Calculated properties

1. c-BN, complex of carbon substituting for boron and the hydrogen interstitial, charge +1, spin 1/2, about C3v symmetry, nucleus: H with 1 N at 1.04 Å and 1 C at 1.27 Å, part of the defect, 1.27 Å from the atom with the most spin: DFT-HSE06 eigenvalue of A(¹H) closest to zero 64.2 MHz, intermediate-magnitude principal value of the ¹H hyperfine tensor -157 MHz, ¹H A-tensor principal component of greatest magnitude -157 MHz